First-principles data

According to r²SCAN, AsCaIr (space group Cmcm) has an absorption cross section per unit volume of a small sphere in water from 400 to 700 nm of 18 μm²/μm³ and an absorption cross section per unit volume of a small sphere in water from 700 to 1350 nm of 4.1 μm²/μm³.
At the r²SCAN level, TaW4Mo5 (space group P4/mmm) shows an absorption cross section per unit volume of a small sphere in water from 400 to 700 nm of 10 μm²/μm³ and an absorption cross section per unit volume of a small sphere in water from 700 to 1350 nm of 4.1 μm²/μm³.
According to r²SCAN, Ge2Rh2Sc (space group I4/mmm) has an absorption cross section per unit volume of a small sphere in water from 400 to 700 nm of 17 μm²/μm³ and an absorption cross section per unit volume of a small sphere in water from 700 to 1350 nm of 5.5 μm²/μm³.
At the r²SCAN level, BiCY3 (space group Pm-3m) shows an absorption cross section per unit volume of a small sphere in water from 400 to 700 nm of 19 μm²/μm³ and an absorption cross section per unit volume of a small sphere in water from 700 to 1350 nm of 9.2 μm²/μm³.
At the r²SCAN level, Pd8Cu2Sn (space group C2/m) shows an absorption cross section per unit volume of a small sphere in water from 400 to 700 nm of 18 μm²/μm³ and an absorption cross section per unit volume of a small sphere in water from 700 to 1350 nm of 4.2 μm²/μm³.
At the r²SCAN level, Zr4RuRh3 (space group I4/mmm) shows an absorption cross section per unit volume of a small sphere in water from 400 to 700 nm of 15 μm²/μm³ and an absorption cross section per unit volume of a small sphere in water from 700 to 1350 nm of 6.5 μm²/μm³.
At the r²SCAN level, Co4IrTa (space group F-43m) shows an absorption cross section per unit volume of a small sphere in water from 400 to 700 nm of 11 μm²/μm³ and an absorption cross section per unit volume of a small sphere in water from 700 to 1350 nm of 4.0 μm²/μm³.
At the r²SCAN level, AsCe6Mg23 (space group Fm-3m) shows an absorption cross section per unit volume of a small sphere in water from 400 to 700 nm of 18 μm²/μm³ and an absorption cross section per unit volume of a small sphere in water from 700 to 1350 nm of 4.3 μm²/μm³.
At the r²SCAN level, dititanium monoxide (Ti2O) (space group Cmcm) shows an absorption cross section per unit volume of a small sphere in water from 400 to 700 nm of 15 μm²/μm³ and an absorption cross section per unit volume of a small sphere in water from 700 to 1350 nm of 4.6 μm²/μm³.
According to r²SCAN, Mg2Pt9Y (space group P4/mmm) has an absorption cross section per unit volume of a small sphere in water from 400 to 700 nm of 12 μm²/μm³ and an absorption cross section per unit volume of a small sphere in water from 700 to 1350 nm of 5.2 μm²/μm³.
According to r²SCAN, Ba8InPt2Rh (space group P2/m) has an absorption cross section per unit volume of a small sphere in water from 400 to 700 nm of 34 μm²/μm³ and an absorption cross section per unit volume of a small sphere in water from 700 to 1350 nm of 7.7 μm²/μm³.
At the r²SCAN level, CaPtSi (space group Pnma) shows an absorption cross section per unit volume of a small sphere in water from 400 to 700 nm of 25 μm²/μm³ and an absorption cross section per unit volume of a small sphere in water from 700 to 1350 nm of 6.0 μm²/μm³.